DFT results

[AM05] Fe₄CoPt₃ in P4/mmm: magnetization M = 1.75 μ_B/atom
[PBEsol+SOC] Mg₂Fe₃In in R3̄m: magnetization M = 1.10 μ_B/atom
[HSE] CaCuFeGe₂ in I4̄m2 (remark: not the ground state): magnetization M = 0.57 μ_B/atom
[LDA+U] FeGe₂F₆ in P1̄: magnetization M = 0.44 μ_B/atom
[SOGGA] Fe₃Co₃PdNi₅ in Pmm2, at 12 gigapascals: magnetization M = 1.36 μ_B/atom
[r²SCAN] KFeSe₂ in C2/c: magnetization M = 0.00 μ_B/atom
[r2SCAN+rVV10] ZrVS2Se2 in P-6m2: magnetization M = 0.18 μ_B/atom
[r²SCAN] VMnNi₂ in I4/mmm (remark: doubtful): magnetization M = 0.61 μ_B/atom
[mBEEF] W2Ir3Co3 in P-6m2, +1.5% biaxial strain in the (11-20) plane: magnetization M = 0.47 μ_B/atom
[PBEsol+D3(BJ)] SrCuTeO₆ in P3̄1m: magnetization M = 0.06 μ_B/atom
[HSE] orthorhombic perovskite FeTiO₃ (remark: not the ground state): magnetization M = 0.80 μ_B/atom
[r²SCAN] MnSe in P-3m1: magnetization M = 0.00 μ_B/atom
[r²SCAN] Ti₅CrN₆ in C2/m (remark: not the ground state): magnetization M = 0.21 μ_B/atom
[GGA-PBEsol] Sr₂MnWO₆ in P2₁/c, biaxially strained by +2.4% in the (100) plane, cell otherwise fixed (remark: not the ground state): magnetization M = 0.50 μ_B/atom
[HSE] Nb₂FeNi₉ in P4/mmm: magnetization M = 0.51 μ_B/atom
[TASK] MnFe₅PtCo in Amm2, at 2.5 gigapascals: magnetization M = 2.49 μ_B/atom
[SCAN] ZnNi₂Br₆ in P3̄1m: magnetization M = 0.44 μ_B/atom
[r²SCAN] Sc2Fe2CoAl in C2/m: magnetization M = 0.64 μ_B/atom
[r²SCAN] CrNi₆Sn in P4/mmm, uniaxially strained by +1% along [001]: magnetization M = 0.27 μ_B/atom
[GGA-PBEsol] Mn2HfTeO8 in Cmmm, spins alternating (001) planes: magnetization M = 0.00 μ_B/atom
[r2SCAN+rVV10] WV₃S₄Te₄ in P6̄m2: magnetization M = 0.28 μ_B/atom
[GAM] Co6Ag2FeNi in Amm2: magnetization M = 1.38 μ_B/atom
[PBEsol+SOC] Mn3FeAl4 in P4/mmm: magnetization M = 0.75 μ_B/atom
[r2SCAN+SOC] CrCoPt₂ in P4/mmm, biaxial ε∥ = +4.5%, (001) plane: magnetization M = 1.34 μ_B/atom
[HSE] MnCO3 in P2/c, spins parallel: magnetization M = 1.00 μ_B/atom
[B3PW91] Mg₄MnSTe₄ in I4̄: magnetization M = 0.50 μ_B/atom
[OFR2] CaCoO2 in P4/mmm, at 4 GPa: magnetization M = 0.38 μ_B/atom
[r²SCAN] La₂Rh₄CoBi₃ in P4̄m2: magnetization M = 0.25 μ_B/atom
[TM] LaMnNP in P4/nmm, collinear AFM, moments changing sign from one (001) plane to the next: magnetization M = 0.00 μ_B/atom
[SOGGA] FeRu₇ in Fm3̄m, lattice parameters set to TiRu₇ values: magnetization M = 0.20 μ_B/atom
[optPBE-vdW] MnFe₅Pt₂ in I4/mmm, lattice parameters set to MnFe₅Co₂ values: magnetization M = 1.71 μ_B/atom
[r²SCAN] Y3Fe5O12 in Ia-3d: magnetization M = 1.25 μ_B/atom [measured: saturation moment per atom = 0.2508 μB (garnet, single crystal, 2 K, extraction magnetometry)]